In_P close to the Al2O3–InP(001) interface, InP In-terminated, 4.7 Å into the InP from interface 2, the lower cation-terminated (001) face of InP against Al2O3, at a site bonded to 4 In
functional: HSE06 hybrid DFT
remark: one site in one model; this method missed its lab check
trap energy E_T − E_V for the +2/0 transition, with respect to the InP valence band: 0.54 eV
(+2/0) charge transition level below the CBM of InP: 0.79 eV
trap energy E_T − E_V for the +2/0 transition, with respect to the a-Al2O3 valence band: 1.80 eV
(+2/0) charge transition level below the CBM of amorphous Al2O3: 3.63 eV
trap energy E_T − E_V for the 0/-1 transition, with respect to the InP valence band: 0.98 eV
(0/-1) charge transition level below the CBM of InP: 0.34 eV